Calculated properties

formula; functional; remark; TS Al···H distance (bond cleavage) [Å]; TS imaginary mode frequency with a frozen slab (absolute value) [1/cm]; q_ads(TS), net Bader charge [e]; ΔZPE‡ (forward) [eV]
reaction AlH2(Cp)* → AlH(Cp)* + H* on Al/Cu-terminated θ-CuAl2(101); rev-vdW-DF2; an earlier saddle may be higher; 2.50; 27; -0.77; 0.03